When the band of the Ru-C stretch of C bonded to O and Ru (one mode per cell) at the reacting site after the step Ru(dmbd)(CO)3 → Ru(dmbd)(CO)2* + CO (dmbd = 2,3-dimethylbutadiene) on hydroxylated α-Al₂O₃(0001) with a bridging OH density of 15.3 nm⁻² (1.4 nm² cell) is calculated with rev-vdW-DF2 (remark: the product may have lower forms), the average bond length for the stretching mode is 1.886 Å. We ran r²SCAN on Ta at the coincidence interface of Rh(111) with Si-terminated 3C-SiC(111) (one solute atom per 0.75 nm², matched at 4:3 surface cells, rotated by 30°, SiC strained by 0.7% and 0.7%) (remark: not checked against measurements; an idealized interface, with no sites tried inside the SiC; the conductor would break within itself first) and found that its free-surface segregation energy of a solute from a substitutional site in bulk Rh to the Rh fracture surface (negative if bound) is -0.42 eV. When an In atom (in C2H6In; bonded to 2 C, and to 2 O of the surface) of the adsorbed product of the step O-H* + InMe3 → O-InMe2* + CH4 on α-quartz SiO2(0001) with 9.7 geminal silanols per nm² (coverage 0.70 per nm²) is calculated with HSE06 ΔSCF on r2SCAN+rVV10 geometries (remark: not checked against measurements; the product may have lower forms), the BE(In 3d5/2) − BE(In 3d5/2, In bonded to 3 C in gaseous InMe3) is 0.05 eV. When P on Ge's site near the interface of pseudomorphic Si0.5Ge0.5 on Si(001) (3.5 Å into the Si0.5Ge0.5 from interface 1) is calculated with r²SCAN (remark: one site in one model; shallow levels aren't counted), the stable charge state across the Si₀.₅Ge₀.₅ band gap is 1 e. We ran HSE06 ΔSCF on r2SCAN+rVV10 geometries on a C atom (in C5HF6O2; bonded to O and 2 C; one of 2 alike) of reacted hexafluoroacetylacetone (enol) (split into C5HF6O2 (on Y) and H (on O)) on hydroxyl-terminated bixbyite Y₂O₃(111) with 3.1 bridging OH groups per square nanometer (coverage 0.52 per nm²) (remark: its lab check passed, but had no case like this; other products may be lower; less sure, as electrons probably drifted into a level that the hole pulls down) and found that its C 1s core ionization energy (relative to the vacuum level of the surface with no adsorbate, calibrated using one experimental peak) is 292.16 eV. When an ordered monolayer of the amine C8H19N (R-NH2 → RNH2*, R = octyl) on clean β-Mo₂N (001) surface (3.69 molecules per nm², 2 per cell) is calculated with BEEF-vdW on rev-vdW-DF2 geometries (remark: not checked against measurements; r2SCAN+rVV10's magnetism here may be an artefact), the surface work function prior to functionalisation is 4.06 eV. When AlCl₃* → AlCl₂* + Cl* on Al/Sc-terminated Al₃Sc(111) with 2.5 Me-amd per nm² (2.03 nm² cell, Me-amd: N,N'-dimethylacetamidinate) is calculated with RPBE//rev-vdW-DF2 (remark: the saddle has no imaginary mode on a rigid slab; the layer rearranges into a higher form than its reference, and a lower one may exist; the top lies below the separated reactants or products), the transition-state level on the energy profile, with the gas-phase reactant as zero is -0.22 eV. We ran transition-state theory with Eckart tunneling on ωB97M-V//ωB97X-D3(BJ) on the protonolysis reaction SiI₃CH₃(g) + HI(g) → SiI₄(g) + CH₄(g) (remark: this method missed its lab check on rates) and found that its log10 P_rxn (per collision, T = 100 °C, high-pressure limit) is -35.2, its log10 P_rxn (per collision, T = 200 °C, high-pressure limit) is -28.7, its log10 P_rxn (per collision, T = 300 °C, high-pressure limit) is -24.4 and its log10 P_rxn (per collision, T = 400 °C, high-pressure limit) is -21.4. When a Zn atom (bonded to 4 O; 3.46 Å from the defect) at an O vacancy with one H 3.5 Å away (charge -1; as H on metal; the missing O was bonded to 3 In and 1 Ga; the metals nearest to the vacant site are In at 1.6 Å, In at 1.8 Å, In at 2.2 Å, Zn at 3.5 Å and Ga at 3.6 Å) in amorphous InGaZnO4 is calculated with HSE06 on r2SCAN geometries (remark: such values missed their lab check; a learned potential made the glass; metals trap two of the electrons, and in HSE06 such forms are almost never as stable as charge +1), the C_Q(⁶⁷Zn) is -14.9 MHz. We ran PBEsol ΔSCF on r2SCAN geometries on an O atom (bonded to 2 Zr at 1.99 to 2.15 Å and 1 Ti at 2.09 Å; 3.0 Å from the defect's centre; 1.9 Å into the orthorhombic Hf0.5Zr0.5O2 from the electrode's outer plane that the polarization points towards) at interstitial H (1.8 Å into the orthorhombic Hf0.5Zr0.5O2 from the electrode's outer plane that the polarization points towards) in a stack of orthorhombic Hf0.5Zr0.5O2 between TiN(111) electrodes (remark: atoms' shifts narrowly missed their lab check; one small model of the interface; the stack's own moments are left out; the oxide's binding energies are probably too high) and found that its O 1s core-electron binding energy (CEBE) from the Fermi level, with one-line calibration to experiment is 530.75 eV. When an O atom (bonded to 2 Ga and 1 Zn; to 2 Ga and 2 Zn without the defect; 2.68 Å from the defect) at interstitial H (charge +1; as a hydroxyl; nearest metals Zn at 2.3 Å, Zn at 2.4 Å, Zn at 2.4 Å, Zn at 2.6 Å and Ga at 3.6 Å) in a-Ga-Zn-O (cation ratio Ga:Zn = 1:1) is calculated with r²SCAN (remark: such values missed their lab check; a learned potential made the glass), the electric quadrupole coupling constant C_Q of the O-17 nucleus is 5.49 MHz and the EFG asymmetry parameter η is 0.43. We ran rev-vdW-DF2 on AlH(CH₃)₂ adsorbed on the Al/Ir-terminated (110) surface of IrAl precovered with Al at 3.9 nm⁻² (1.02 nm² cell) (remark: this method missed its lab check on clean surfaces; it may split as it lands) and found that its E_ads (negative if bound) is -1.79 eV. We ran RPBE on Br-segregated Mo(001)/TiN(001) coincidence interface (one solute atom per 0.79 nm², matched at 8:9 surface cells, rotated by 45°, TiN strained by -0.7% and -0.7%) (remark: the same calculation in r2SCAN missed its lab check; an idealized interface, with no sites tried inside the TiN) and found that its Rice-Wang change in work of separation per solute atom, solute on the Mo fracture surface (negative if embrittling) is -3.89 eV. When an added O atom (bonded to 1 Si at 1.62 Å and 2 Hf at 2.04 to 2.29 Å; 1.1 Å into the amorphous HfO2 from the interface) at interstitial O (charge -2; 1.1 Å into the amorphous HfO2 from the interface) in a stack of all-amorphous HfO₂-on-SiO₂ stack is calculated with PBEsol ΔSCF on HSE06 geometries (remark: atoms' shifts narrowly missed their lab check; one small model of the interface), the EB − ⟨EB⟩ for O 1s (average taken inside the amorphous HfO₂ without the defect) is -0.42 eV, the initial-state (IS) core-level shift ΔEIS of O 1s, with the mean binding energy inside the defect-free amorphous HfO₂ taken as zero is -1.08 eV and the O 1s final-state shift, referenced to the mean peak position in the interior of the pristine amorphous HfO₂ is 0.66 eV. When an O atom (bonded to 2 Si at 1.62 to 1.63 Å with an angle of 139°; 2.9 Å from the defect's centre; 0.7 Å into the amorphous SiO2 from the Si/SiO2 interface at the channel's upper face) at a Si dangling bond (backed by two Si and one O) with added SH (charge 0; at the Si/SiO2 interface at the channel's upper face) in a stack of HfO2/SiO2 on Si(001) is calculated with PBEsol ΔSCF on HSE06 geometries (remark: atoms' shifts narrowly missed their lab check; one small model of the interface), the change in the same atom's O 1s binding energy on introducing the defect is 0.09 eV, the O 1s core-level shift in the initial-state approximation, with respect to the same atom in the absence of the defect is 0.17 eV and the final-state relaxation contribution to the O 1s BE shift vs. the same atom with no defect is -0.08 eV. When a Sn–Ta defect pair (Sn_Hf–Ta_Hf) in monoclinic hafnium dioxide (net spin 0 μB at charge -1 and 1 μB at charge -2, in a metastable form at charge -1) is calculated with DD-r2SCAN, the transition level ε(-/2-) measured from the VBM is 5.34 eV and the transition level ε(-/2-) measured down from the CBM is 1.24 eV. When the band of the in-plane vibration of H bonded to three Ru (the 2nd highest in wavenumber of 3 such; one mode per cell) at the reacting site after the step SiH2Cl* → SiH2* + Cl* (earlier: SiH2Cl2 dissociates at its bond to Cl) on bare ruthenium (0001) substrate (1.0 nm² cell) is calculated with PBEsol (remark: not checked against measurements; two H had left the Si atom beforehand, which the equation doesn't show; the product may have lower forms), the IR intensity per cell with the field normal to the surface is 0.1 km/mol. When a C–Ga defect pair (C_O–Ga_Zr) in monoclinic zirconium oxide in P2₁/c (charge +2, spin 1/2, on the O site with 3 Zr at a mean 2.09 Å, about C1 symmetry, nucleus: Ga with 1 C at 1.90 Å and 4 O at 1.93 to 2.04 Å, part of the defect, 1.9 Å from the atom with the most spin) is calculated with PBEsol on HSE06 geometries (remark: the isotropic part lacks core polarization), the A_iso(⁶⁹Ga) is 341 MHz and the anisotropic part (A∥ − a_iso)/2 of the ⁶⁹Ga hyperfine interaction is 13.1 MHz. When the aqueous cleavage of the Si-Si bond of SiF2-Si on an edge of a ten-atom cage cut from silicon and capped with H, as on a (100) face (a cluster model of silicon) by OH⁻ with N(CH3)4⁺ (3 further explicit waters, etchant at 1 mol/L, its parts already together, associative path) is calculated with r2SCAN-D4/SMD//B3LYP-D4 (remark: this method missed its lab check), the G(reactant complex) − G(separated reactants) at 25 °C is 28.2 kJ/mol, the relative Gibbs energy of intermediate 1 (adduct, 25 °C, separated reactants = 0) is -51.9 kJ/mol, the G(TS2) − G(separated reactants) for the Si–Si bond-breaking step at 25 °C is -31.9 kJ/mol, the ΔG of the second intermediate vs. separated reactants (bond broken, new group bound to the center, 25 °C) is -45.4 kJ/mol, the ΔG(TS3, H transfer) vs. separated reactants at 25 °C is -52.3 kJ/mol and the ΔG of the product complex vs. separated reactants (25 °C) is -145.6 kJ/mol. When the Al(N,N'-dimethylacetamidinate)(CH₃)₂ fragment on Al/Co-terminated CoAl(110) (Me-amd: N,N'-dimethylacetamidinate) is calculated with detailed balance with unit sticking on rev-vdW-DF2 (remark: this method missed its lab check on binding energies; a bond is so stretched that an adsorbate may be little more than its pieces), the log10 of the desorption rate constant in s⁻¹ at 200 °C is -0.8 and the log10 of the desorption rate constant in s⁻¹ at 300 °C is 2.8. When N on O's site next to a vacancy of O in beta-Ga2O3 in C2/m (on the O site with 4 Ga neighbours at a mean 2.01 Å and the O site with 3 Ga neighbours at a mean 1.87 Å, net spin 1 μB at charge +2 and 0 μB at charge +1, in a metastable form at charge +1) is calculated with HISS (remark: such values missed their lab check), the reorganisation energy λ for q = +2, starting at the q = +1 equilibrium geometry is 1.19 eV, the mean number of phonons emitted (Huang–Rhys factor) on relaxing in charge state +2 from the charge +1 geometry is 28, the effective harmonic phonon energy of the q = +2 potential energy curve in the +2/+1 configuration coordinate diagram is 38 meV, the reorganisation energy λ for q = +1, starting at the q = +2 equilibrium geometry is 1.21 eV, the mean number of phonons emitted (Huang–Rhys factor) on relaxing in charge state +1 from the charge +2 geometry is 27 and the effective harmonic phonon energy of the q = +1 potential energy curve in the +2/+1 configuration coordinate diagram is 39 meV. When the etch step *GaF + HF(g) → *GaF-F + H (on 1 P) (HF splitting its H-F bond; once the site has reacted with 1 HF) on pristine GaP(110) surface (1.25 nm² cell) is calculated with r2SCAN+rVV10 (remark: other bonds change too; the product isn't quite the equation's), the zero-point contribution to the reaction energy, referenced to the separated reactants and taken to the product is 0.02 eV. We ran r2SCAN with a full core hole on an O atom (neighbours Ga at 1.91 Å (which has 5 O), Ga at 1.93 Å (5 O), Ga at 1.94 Å (5 O)) in a-In-Ga-O (cation ratio In:Ga = 1:5) (defect-free, quenched sample 8, 1 eV broadening, energy scale calibrated to ZnO's measured peak) (remark: such values missed their lab check; a learned potential made the glass) and found that its E_onset (O K-edge, σ = 0.25 Mb) is 532.19 eV, its intensity-weighted mean energy of the O K-edge absorption (528–548 eV) is 539.37 eV, its position of the 1st of 4 absorption peaks at the O K edge is 534.1 eV, its energy of the 2nd of 4 maxima in the oxygen K-edge X-ray absorption spectrum is 537.2 eV, its E_peak (O K-edge absorption, peak 3 of 4) is 541.1 eV and its 4th peak energy in O K-XANES (of 4 peaks) is 545.2 eV. When CC(O)CCHO* on Ir(100) is calculated with rev-vdW-DF2, the net charge of the adsorbed species by Bader analysis is -0.94 e, the work function change upon adsorption at one adsorbate per 1.19 nm² is 0.17 eV and the upper end of the adsorbate's harmonic vibrational spectrum is 3047 cm^-1.